Task: estimate the r2SCAN, harmonic result for Sr2AlSiO6 in Fm-3m, no. 225.
Answer: lowest zone-centre optical mode frequency calculated with r2SCAN (negative if imaginary) 182 cm-1, max. phonon frequency at q = 0 (r2SCAN, without NAC) 784 cm-1, softest cell-doubling zone-boundary phonon in r2SCAN (imaginary frequencies given as negative) 143 cm-1, max. imag. phonon freq. (r2SCAN, listed as negative, 0 if none) 0 cm-1, r²SCAN maximum phonon frequency ω_max 784 cm-1 and average phonon frequency ⟨ω⟩ calculated with r2SCAN 377 cm-1